Calculated properties

According to PBE+D3(BJ), Al2 N1 P1 [R3m] (ε_biax = -1.5% in the (0001) plane) has a calculated band gap of 0.0 eV. At the PET-OMAD-S (machine-learned potential) level, Al2 Ga2 In1 Sb5 [Cm] shows a bulk modulus of 48 GPa. At the DFT (PBE) level, bismuth scandium oxide (BiScO3) [R3m] (in the unit cell of BiFeO3) shows a calculated band gap of 2.5 eV. According to DFT (PBEsol), a sheet of GeGa2Te4 has a mean distance to the nearest neighbour of 2.759 Å, a height between the outermost atoms of 10.09 Å, a lattice constant a of 3.999 Å and a mean distance from the Ga site to its 6 nearest neighbours of 2.838 Å.